DFT results

## Na3MgHP2O8 [P-1], Si-on-P substitution (Si_P), 1 out of 6
BEEF-vdW results
net spin moment of the cell: 1 μB
largest spin moment on one atom: 0.452 μB